compound & symmetry & case & method & result \\
\hline
PdIn & Pm-3m & +0.75% uniaxial strain along [111] & r²SCAN & lowest ω$_{opt}$(Γ) (< 0 if imaginary) 133.0 cm-1 \\
PbAu$_3$Sr$_2$ & No. 166 & - & GGA-PBEsol & lowest ω$_{opt}$(Γ) (< 0 if imaginary) 36.08 cm-1 \\
BaWF6 & Fm-3m & - & r²SCAN & lowest ω$_{opt}$(Γ) (< 0 if imaginary) 23.85 cm-1 \\
BaSi$_6$N$_8$O & No. 44 & -3.6% biaxial strain in the (001) plane, other dimensions held & GGA-PBEsol & lowest ω$_{opt}$(Γ) (< 0 if imaginary) 78.44 cm-1; relative permittivity ε$_r$ (electronic contribution, averaged over directions) 4.329; mean long-wavelength refractive index 2.081 \\
NiCoIr$_2$ & No. 12 & +0.75% uniaxial strain along [100] & MACE-MPA-0 (machine-learned potential) & lowest ω$_{opt}$(Γ) (< 0 if imaginary) 100.6 cm-1 \\
RbCd4P2Sb & R-3m & on the lattice of RbCd4P2As & r²SCAN & lowest ω$_{opt}$(Γ) (< 0 if imaginary) 31.89 cm-1 \\
AgNiBa$_2$N & No. 123 & - & HSE & lowest ω$_{opt}$(Γ) (< 0 if imaginary) 45.61 cm-1 \\
BiCo$_4$In$_4$Sb$_3$ & No. 215 & +2% uniaxial strain along [110] & PET-OMat-S (machine-learned potential) & lowest ω$_{opt}$(Γ) (< 0 if imaginary) 54.05 cm-1 \\